First-principles data

When an Au atom occupying a Si lattice site (Au_Si) in β-Si3N4 (P6_3/m) (best-case growth conditions for incorporation, μ_Au = 0 eV and μ_Si = -1.6 eV with the elemental standard states as zero) is calculated with r²SCAN with HSE06 band edges (remark: not converged with the cell's size; not checked against measurements), the formation energy with Fermi level at valence band top (charge +1) is 8.37 eV, the formation energy with Fermi level at valence band top (charge 0) is 9.07 eV, the formation energy with Fermi level at valence band top (charge -1) is 10.63 eV, the formation energy with Fermi level at valence band top (charge -2) is 13.23 eV and the formation energy with Fermi level in mid gap is 7.46 eV.
We ran HSE06 on interstitial Mo in HfO2 (Pca21) (with the pure elements as reservoirs) (remark: a lower state may be missing; an unsure finite-size correction; a hybrid suits this metal reservoir poorly; not checked against measurements) and found that its formation energy with Fermi level at valence band top (charge +6) is -7.92 eV.
When an As atom occupying an O lattice site (As_O) in wurtzite ZnO (P6_3mc) (best-case growth conditions for incorporation, μ_As = -0.22 eV and μ_O = -3.06 eV with the elemental standard states as zero) is calculated with r²SCAN with HSE06 band edges (remark: not checked against measurements), the formation energy with Fermi level at valence band top (charge +2) is 0.50 eV, the formation energy with Fermi level at valence band top (charge +1) is 1.29 eV, the formation energy with Fermi level at valence band top (charge 0) is 2.70 eV, the formation energy with Fermi level at valence band top (charge -1) is 4.70 eV and the formation energy with Fermi level in mid gap is 2.56 eV.
When B on Be's site in wurtzite BeO (P63mc) (in the growth that favours it most, with chemical potentials relative to the elements of -0.18 eV for B and -1.75 eV for Be) is calculated with r²SCAN with HSE06 band edges (remark: not checked against measurements), the formation energy with Fermi level at valence band top (charge +1) is -3.91 eV, the formation energy with Fermi level at valence band top (charge 0) is 4.18 eV, the formation energy with Fermi level at valence band top (charge -1) is 11.14 eV and the formation energy with Fermi level in mid gap is 0.87 eV.